Simulation summary

VNiGa [No. 187], (11-20) facet, 6.1 Å film by PBEsol → density of states within about 0.2 eV of the Fermi energy 1.360 states/eV per atom